Computed values

compound  case  method  remark  vacuum level at the polarization's positive face minus that at its negative face [eV]
free-standing ZrO2 slab (parent phase: polar orthorhombic Pca21, orientation: (101), cation layers: 8)  polar axis [001], adsorbates: Cl⁻ (positive face) and H⁺ (negative face), 1 each per 37 Å²  r2SCAN on r2SCAN+rVV10 geometries  not checked against measurements; sensitive to the arrangement of H  1.15
free-standing HfO2 slab (parent phase: polar orthorhombic Pca21, orientation: (101), cation layers: 8)  polar axis [001], coverage of 2 H2O per 36 Å² on each face, with 1 H⁺ per 36 Å² shifted from the positive face to the negative face  LDA on r2SCAN+rVV10 geometries  not checked against measurements; sensitive to the arrangement of H  1.29
a free-standing (101) film of 8 cation layers cut from polar orthorhombic (Pca21) Hf0.5Zr0.5O2  polar axis c, Hf and Zr in alternate planes, at -1.5% biaxial strain, with 1 × (OH⁻ added on the positive face and H⁺ added on the negative face) per 36 Å² cell  LDA on r2SCAN+rVV10 geometries  not checked against measurements; sensitive to the arrangement of H  -0.03
a free-standing (0001) film of 4 cation layers cut from wurtzite (P63mc) AlN  2×2 cell, with 3 × (F⁻ added on the positive face and H⁺ added on the negative face) per 33 Å² cell  LDA on r2SCAN+rVV10 geometries  not checked against measurements; sensitive to the arrangement of H  4.83